Calculated properties

crystal; symmetry; functional; remark; energy of mixing from MgScNO and MgScNS in the P4/mmm structure [meV/atom]
Mg2Sc2N2SO; I4/mmm; r²SCAN; doubtful: the cell and its end members may not have kept one structure; 53.46